Calculated properties

PBE run on BaCaIrO4 (I4mm), on the lattice of BaSrIrO4 finished: electronic density of states near the Fermi level (within about 0.2 eV) = 0.495 states/eV per atom, spin polarisation near the Fermi level = -21.17 %, maximum site-projected spin moment = 0.353 Bohr magnetons
LDA run on ZrMoC2 (P4/mmm) finished: electronic density of states near the Fermi level (within about 0.2 eV) = 0.436 states/eV per atom, average Fermi velocity = 6.106 10⁵ m/s